Simulation summary

formula	system	theory	remark	result
amorphous InGaZnO4	O atom (bonded to 3 In; to 4 In without the defect; 3.77 Å from the defect) at an O vacancy (charge +2; the missing O was bonded to 2 In and 2 Zn; nearest metals Zn at 2.2 Å, In at 2.4 Å, In at 2.4 Å, Ga at 3.0 Å and Zn at 3.5 Å)	r²SCAN	such values missed their lab check; a learned potential made the glass; includes a lasting rearrangement of the glass; the sign means little, as η is near 1	nuclear quadrupole coupling constant C_Q of ¹⁷O 3.35 MHz; quadrupolar asymmetry parameter ηQ 0.91
amorphous In-Ga-Zn oxide (In:Ga:Zn = 4:1:1)	O atom (bonded to 3 In and 1 Ga; 2.64 Å from the defect) at an O vacancy holding one H (charge +1; as H on metal; the missing O was bonded to 2 In and 2 Ga; nearest metals Ga at 1.8 Å, Ga at 2.0 Å, In at 2.3 Å, In at 2.4 Å and Ga at 3.4 Å)	r²SCAN	such values missed their lab check; a learned potential made the glass	nuclear quadrupole coupling constant C_Q of ¹⁷O 3.30 MHz; quadrupolar asymmetry parameter ηQ 0.75
amorphous InGaZnO_x (In/Ga/Zn molar ratio 1/3/2)	O atom (bonded to 1 In and 3 Zn; 2.85 Å from the defect) at an O vacancy (charge +2; the missing O was bonded to 1 In, 1 Ga and 1 Zn; nearest metals In at 2.4 Å, Zn at 2.4 Å, Ga at 3.2 Å, Ga at 3.3 Å and In at 3.4 Å)	r²SCAN	such values missed their lab check; a learned potential made the glass; includes a lasting rearrangement of the glass; the sign means little, as η is near 1	nuclear quadrupole coupling constant C_Q of ¹⁷O -1.75 MHz; quadrupolar asymmetry parameter ηQ 0.94
amorphous InGaZnO_x (In/Ga/Zn molar ratio 2/2/1)	O atom (bonded to 1 In, 1 Ga and 1 Zn at 1.83 to 2.06 Å), sample 3, generated by quenching, no defect introduced	r2SCAN with semicore states	such values missed their lab check; a learned potential made the glass	nuclear quadrupole coupling constant C_Q of ¹⁷O 5.81 MHz
amorphous InGaZnO_x (In/Ga/Zn molar ratio 1/3/6)	O atom (bonded to 3 Ga at 1.87 to 1.93 Å), sample 2, generated by quenching, no defect introduced	HSE06 on r2SCAN geometries	such values missed their lab check; a learned potential made the glass	nuclear quadrupole coupling constant C_Q of ¹⁷O 5.38 MHz
amorphous InGaZnO_x (In/Ga/Zn molar ratio 2/1/2)	O atom (bonded to 2 In, 1 Ga and 1 Zn; 2.53 Å from the defect) at an O vacancy (charge 0; the missing O was bonded to 2 In, 1 Ga and 1 Zn; nearest metals Zn at 1.5 Å, In at 1.9 Å, Ga at 2.5 Å, In at 2.6 Å and Zn at 3.1 Å)	HSE06 on r2SCAN geometries	such values missed their lab check; a learned potential made the glass; the sign means little, as η is near 1	nuclear quadrupole coupling constant C_Q of ¹⁷O 3.55 MHz
amorphous GaZnO_x (Ga/Zn = 1/1)	O atom (bonded to 1 Ga and 2 Zn; 2.76 Å from the defect) at an O vacancy holding one H (charge -1; as H on metal; the missing O was bonded to 2 Ga and 2 Zn; nearest metals Ga at 1.5 Å, Ga at 1.6 Å, Zn at 1.9 Å, Zn at 2.4 Å and Zn at 2.9 Å)	r²SCAN	such values missed their lab check; a learned potential made the glass; metals trap two of the electrons, and in HSE06 such forms are almost never as stable as charge +1	nuclear quadrupole coupling constant C_Q of ¹⁷O 5.50 MHz; quadrupolar asymmetry parameter ηQ 0.21
amorphous InGaO_x (In/Ga = 1/5)	O atom (bonded to 1 In and 2 Ga; 2.30 Å from the defect) at an O vacancy (charge 0; the missing O was bonded to 1 In and 3 Ga; nearest metals Ga at 1.3 Å, In at 2.2 Å, Ga at 2.4 Å, Ga at 3.0 Å and In at 3.5 Å)	r²SCAN	such values missed their lab check; a learned potential made the glass	nuclear quadrupole coupling constant C_Q of ¹⁷O 4.93 MHz; quadrupolar asymmetry parameter ηQ 0.57
amorphous InZnO_x (In/Zn = 5/1)	O atom (bonded to 4 In at 2.13 to 2.29 Å), sample 2, generated by quenching, no defect introduced	LAK on r2SCAN geometries	such values missed their lab check; a learned potential made the glass; the sign means little, as η is near 1	nuclear quadrupole coupling constant C_Q of ¹⁷O -1.32 MHz
Ga2O3 (amorphous)	O atom (bonded to 4 Ga; 2.41 Å from the defect) at interstitial H (charge +1; as a hydroxyl; nearest metals Ga at 2.3 Å, Ga at 2.4 Å, Ga at 2.5 Å, Ga at 2.7 Å and Ga at 3.1 Å)	LAK on r2SCAN geometries	such values missed their lab check; a learned potential made the glass; the sign means little, as η is near 1	nuclear quadrupole coupling constant C_Q of ¹⁷O -1.88 MHz
amorphous InGaZnO_x (In/Ga/Zn molar ratio 1/1/4)	O atom (bonded to 4 Zn; 2.93 Å from the defect) at an O vacancy holding one H (charge -1; as H on metal; the missing O was bonded to 1 In and 2 Zn; nearest metals Zn at 1.9 Å, Zn at 1.9 Å, In at 2.5 Å, Zn at 3.0 Å and Ga at 3.1 Å)	LAK on r2SCAN geometries	such values missed their lab check; a learned potential made the glass; metals trap two of the electrons, and in HSE06 such forms are almost never as stable as charge +1; includes a lasting rearrangement of the glass	nuclear quadrupole coupling constant C_Q of ¹⁷O -1.68 MHz
amorphous In-Zn oxide (In:Zn = 2:1)	O atom (bonded to 4 In; 3.94 Å from the defect) at an O vacancy holding one H (charge +1; as H on metal; the missing O was bonded to 2 In and 2 Zn; nearest metals In at 2.1 Å, Zn at 2.2 Å, Zn at 2.6 Å, In at 2.6 Å and Zn at 3.3 Å)	r²SCAN	such values missed their lab check; a learned potential made the glass	nuclear quadrupole coupling constant C_Q of ¹⁷O 3.30 MHz; quadrupolar asymmetry parameter ηQ 0.27
amorphous InGaZnO_x (In/Ga/Zn molar ratio 3/1/2)	O atom (neighbours Zn at 1.95 Å (which has 4 O), In at 2.04 Å (5 O), In at 2.08 Å (5 O); 3.53 Å from the defect) at an O vacancy holding one H (charge -1; as H on metal; the missing O was bonded to 1 In, 1 Ga and 2 Zn; nearest metals Zn at 1.9 Å, Ga at 1.9 Å, Zn at 2.4 Å, In at 3.2 Å and Ga at 3.4 Å)	LAK on r2SCAN geometries	such values missed their lab check; a learned potential made the glass; it may ionize in a larger cell; metals trap two of the electrons, and in HSE06 such forms are almost never as stable as charge +1	nuclear quadrupole coupling constant C_Q of ¹⁷O 5.00 MHz; quadrupolar asymmetry parameter ηQ 0.16
amorphous InGaZnO_x (In/Ga/Zn molar ratio 2/1/1)	O atom (bonded to 2 In, 1 Ga and 1 Zn; 2.74 Å from the defect) at interstitial H (charge -1; as H on metal; nearest metals In at 1.8 Å, Zn at 1.9 Å, Zn at 1.9 Å, Zn at 2.3 Å and Ga at 3.2 Å)	HSE06 on r2SCAN geometries	such values missed their lab check; a learned potential made the glass; usually not the lowest form at this charge	nuclear quadrupole coupling constant C_Q of ¹⁷O -2.32 MHz
amorphous GaZnO_x (Ga/Zn = 2/1)	O atom (bonded to 2 Ga and 2 Zn; 3.12 Å from the defect) at an O vacancy (charge 0; the missing O was bonded to 1 Ga and 2 Zn; nearest metals Zn at 1.3 Å, Ga at 1.8 Å, Zn at 2.8 Å, Ga at 3.0 Å and Zn at 3.1 Å)	r²SCAN	such values missed their lab check; a learned potential made the glass; includes a lasting rearrangement of the glass	nuclear quadrupole coupling constant C_Q of ¹⁷O -2.77 MHz; quadrupolar asymmetry parameter ηQ 0.56
amorphous InGaZnO_x (In/Ga/Zn molar ratio 1/1/2)	O atom (bonded to 2 In, 1 Ga and 1 Zn at 1.86 to 2.28 Å), sample 4, generated by quenching, no defect introduced	r²SCAN	such values missed their lab check; a learned potential made the glass	nuclear quadrupole coupling constant C_Q of ¹⁷O -4.03 MHz; quadrupolar asymmetry parameter ηQ 0.69
amorphous GaZnO_x (Ga/Zn = 5/1)	O atom (bonded to 2 Ga and 1 Zn; 2.76 Å from the defect) at interstitial H (charge +1; as a hydroxyl; nearest metals Ga at 2.4 Å, Zn at 2.4 Å, Ga at 2.6 Å, Ga at 3.1 Å and Ga at 3.2 Å)	HSE06 on r2SCAN geometries	such values missed their lab check; a learned potential made the glass; the sign means little, as η is near 1	nuclear quadrupole coupling constant C_Q of ¹⁷O 5.51 MHz
amorphous InGaZnO_x (In/Ga/Zn molar ratio 1/2/1)	O atom (bonded to 1 In, 2 Ga and 1 Zn; to 1 In, 1 Ga and 1 Zn without the defect; 2.39 Å from the defect) at interstitial H (charge -1; as H on metal; nearest metals Ga at 1.7 Å, Zn at 1.7 Å, Ga at 2.5 Å, Zn at 2.7 Å and Ga at 3.0 Å)	HSE06 on r2SCAN geometries	such values missed their lab check; a learned potential made the glass; usually not the lowest form at this charge; includes a lasting rearrangement of the glass	nuclear quadrupole coupling constant C_Q of ¹⁷O -2.62 MHz
amorphous In-Ga-Zn oxide (In:Ga:Zn = 2:3:1)	O atom (bonded to 2 In, 1 Ga and 1 Zn at 1.85 to 2.20 Å), defect-free, quenched sample 1	r²SCAN	such values missed their lab check; a learned potential made the glass	nuclear quadrupole coupling constant C_Q of ¹⁷O -2.92 MHz; quadrupolar asymmetry parameter ηQ 0.18
amorphous In-Zn oxide (In:Zn = 1:1)	O atom (bonded to 3 In and 1 Zn at 2.00 to 2.35 Å), defect-free, quenched sample 2	HSE06 on r2SCAN geometries	such values missed their lab check; a learned potential made the glass	nuclear quadrupole coupling constant C_Q of ¹⁷O 2.10 MHz
amorphous InGaZnO_x (In/Ga/Zn molar ratio 3/1/1)	O atom (bonded to 3 In and 1 Zn; 3.02 Å from the defect) at an O vacancy holding two H (charge 0; as two H on metals; the missing O was bonded to 2 In and 2 Zn; nearest metals Zn at 1.9 Å, In at 2.2 Å, Zn at 2.5 Å, In at 2.5 Å and Zn at 3.0 Å)	r²SCAN	such values missed their lab check; a learned potential made the glass	nuclear quadrupole coupling constant C_Q of ¹⁷O -2.26 MHz; quadrupolar asymmetry parameter ηQ 0.77
amorphous InGaO_x (In/Ga = 1/1)	O atom (bonded to 3 Ga; 3.89 Å from the defect) at an O vacancy holding two H (charge +2; as one H on metal and a hydroxyl; the missing O was bonded to 1 In and 2 Ga; nearest metals In at 2.0 Å, Ga at 2.2 Å, Ga at 2.2 Å, Ga at 3.2 Å and In at 3.3 Å)	LAK on r2SCAN geometries	such values missed their lab check; a learned potential made the glass; the structure isn't a minimum in HSE06	nuclear quadrupole coupling constant C_Q of ¹⁷O 6.35 MHz
amorphous GaZnO_x (Ga/Zn = 1/5)	O atom (bonded to 4 Zn; 3.03 Å from the defect) at an O vacancy (charge 0; the missing O was bonded to 2 Ga and 1 Zn; nearest metals Ga at 1.4 Å, Ga at 1.6 Å, Zn at 1.7 Å, Zn at 3.3 Å and Zn at 3.4 Å)	LAK on r2SCAN geometries	such values missed their lab check; a learned potential made the glass	nuclear quadrupole coupling constant C_Q of ¹⁷O 2.01 MHz
In2O3 (amorphous)	O atom (bonded to 3 In at 2.03 to 2.11 Å), sample 2, generated by quenching, no defect introduced	r²SCAN	such values missed their lab check; a learned potential made the glass	nuclear quadrupole coupling constant C_Q of ¹⁷O 3.62 MHz; quadrupolar asymmetry parameter ηQ 0.62